Simulation summary

DFT-HSE06 run on cubic Mn2RuSn (F-43m) finished: calculated band gap = 0.00 eV